Computed values

| compound | case | method | remark | result |
|---|---|---|---|---|
| an interstitial O2 molecule in amorphous In-Ga-Zn oxide (In:Ga:Zn = 2:1:1) | at a site beside a void where it rests at charge 0 as a triplet O2 molecule, with O bonded to Zn at 2.43 Å, and O bonded to no metal | HISS | a learned potential made the glass; not checked against measurements, and a related check on crystals missed; one site in one model | effective correlation energy U -0.64 eV |
| an adlayer of atomic Cl on Hf/N-terminated HfN(100) | 1.03 nm² cell | r2SCAN+rVV10//rev-vdW-DF2 | not checked against measurements; the surface itself rearranges; at best metastable in rev-vdW-DF2; a forced packing, past saturation; the program warned about an electronic state | mean formation energy per adsorbate (12.7 per nm², against Cl2(g)) -2.33 eV |